Compound & Symmetry & System & Method & Remark & Result \\
\hline
Ru(0001) with 8.9 F per nm² on its terrace & - & etch step *RuOF2 + *F → RuOF3(g) (the Ru is an adatom, and takes F from the terrace), 1.01 nm² cell & RPBE//r2SCAN+rVV10 & not checked against measurements & ΔE$_{rxn}$ (to adsorbed products) -0.13 eV \\
reaction MoF6* + SiH3* → MoF5* + SiH3F* on Si-terminated hexagonal MoSi2(10-11) & - & - & harmonic transition-state theory on optB88-vdW//rev-vdW-DF2 & the same calculation in rev-vdW-DF2 missed its lab check on barriers; the surface itself rearranges; only an estimate, as no saddle converged; further bonds break past the saddle & log10 k$_{fwd}$ (s⁻¹ per site, unit coverages) at 200 °C -7.5; log10 k$_{fwd}$ (s⁻¹ per site, unit coverages) at 300 °C -4.1; log10 k$_{fwd}$ (s⁻¹ per site, unit coverages) at 400 °C -1.6; 300 °C reverse rate constant per site at unit coverages, log10(k/s⁻¹) -6.0 \\
the gas-phase dissociative ionization e⁻ + AlCl3(C2H4) → AlCl2(C2H4) + Cl⁺ + 2 e⁻ & - & - & CCSD(T)//ωB97X-D3(BJ) & not checked against measurements & thermodynamic threshold (T = 0 K) 17.38 eV \\
Rh (rhodium) & Fm$\bar{3}$m & B atoms randomly occupying interstitial sites, 2.9 per 100 lattice sites & PBEsol & - & atomic RMSD from ideal lattice sites 0.06 angstrom; largest principal strain against the perfect crystal at equal volume (in any cell, uncertain by up to 2 points) 0.1 %; mean coordination number (CN) of an interstitial with Rh atoms 6 \\
H at an interstitial site in amorphous In-Ga-Zn oxide (In:Ga:Zn = 1:2:1 at. ratio) & - & 171-atom sample no. 8, Fermi level at the conduction band minimum, against ½H2 & DD-PBE0 & a learned potential made the glass; the activation energy is too high, to judge by measurements & combined formation (lowest) and long-range migration energy, E$_{f}$ + E$_{b}$, in the +1 charge state 1.08 eV \\
Si0.5Ge0.5(100), with OH on each dimer's Si and H on its Ge, on alternate sides of the row & - & aniline adsorbed, 1.22 nm² cell & transition-state theory on optB88-vdW//r2SCAN+rVV10 & not checked against measurements; one random arrangement of the alloy & molecular desorption activation energy from the local Arrhenius slope at 250 °C 0.75 eV; lg(k$_{des}$/s⁻¹), molecular desorption, T = 150 °C 8.6; lg(k$_{des}$/s⁻¹), molecular desorption, T = 250 °C 10.4; lg(k$_{des}$/s⁻¹), molecular desorption, T = 350 °C 11.5; lg(k$_{des}$/s⁻¹), molecular desorption, T = 450 °C 12.3 \\
Co adatom on porous free-standing graphene lacking one six-atom ring, the 6 dangling-bond edge atoms each capped by one F & - & - & RPBE on r2SCAN+rVV10 geometries & the same calculation in r2SCAN+rVV10 missed its lab check & energy of the transition state for crossing the sheet, with the free atom as zero 0.29 eV; E$_{TS}$ for penetration vs. adatom on the pristine sheet 0.43 eV \\
H$_{3}$PO$_{4}$-mediated Hf–O bond scission in the HfO$_{2}$ model cluster Hf(OH)$_{3}$-OHf(OH)$_{3}$ in water & - & 3 further explicit waters, etchant at 1 mol/L, a path on which the metal first binds the new group & ωB97M-V/SMD//B3LYP-D4 & this method missed its lab check; includes the metal's uptake of water; the metal may hold too few waters; forms with a further bridge, which can be much lower, were left out & free energy of the pre-reaction complex with respect to the isolated reactants at 25 °C -99.1 kJ/mol; ΔG$_{TS1}$ relative to the sum of the isolated reactants (Hf–O bond making, T = 25 °C) -68.9 kJ/mol; ΔG(INT) relative to isolated reactants (bond unbroken, new metal-bound group other than H₂O, T = 25 °C) -125.2 kJ/mol; ΔG$_{TS2}$ relative to the free reactants (Hf-O breaking, T = 25 °C) -76.1 kJ/mol; Gibbs free energy change from the separated reactants to the product complex at 25 °C -77.5 kJ/mol \\